DFT results

With r²SCAN+rVV10, we obtain for the reaction O-H* + WF6 → O-WF5* + HF at a full inhibitor layer of bis(dimethylamino)dimethylsilane (bound by SiMe2(NMe2)2 + H* → SiC4H12N* + C2H7N; 2.1 per nm²) on amorphous SiO₂ surface bearing 4.1 OH groups per nm² (1.45 nm² supercell) (remark: one patch of a glass that a learned potential made; the slab has a lower form) a d(H–F) of the reacting pair at the TS of 1.19 Å, a d(W–O) of the reacting pair at the TS of 1.98 Å, a transition-state O···H separation, minimum of 3 reacting pairs of 1.01 Å, a reacting oxygen–hydrogen distance at the transition state, longest of 3 of 1.54 Å and a d(W–F) of the reacting pair at the TS of 2.14 Å.